First-principles data

At the rev-vdW-DF2 level, CH3C adsorbed on Al/Rh-terminated RhAl(110) (remark: this method missed its lab check) shows a formation energy referenced to gas-phase CH4 and H2 of 2.18 eV. At the HISS level, a single H2O inserted as an intact molecule or an OH pair into an a-InGaZnO4 model cooled at 270 K/ps (at a site beside a void where it rests at charge 0 as two hydroxyls, with O bonded to Ga at 1.85 Å, In at 2.09 Å, and O bonded to Zn at 1.96 Å, Zn at 2.01 Å, Zn at 2.15 Å, Fermi level at the conduction band minimum, against water vapour) (remark: a learned potential made the glass; not checked against measurements, and a related check on crystals missed; without dispersion; one site in one model) shows a formation energy in charge state 0 of -2.09 eV.